Au_1 on clean ZrN(100)
functional: r²SCAN+rVV10
remark: the program warned about an electronic state
distance to the nearest Zr atom (at its lowest site): 2.91 Å
height above the clean surface's outermost atom (at its lowest site): 2.40 Å
Bader charge (at its lowest site): -0.72 e
magnitude of its Hirshfeld spin moment (at its lowest site): 0.00 μB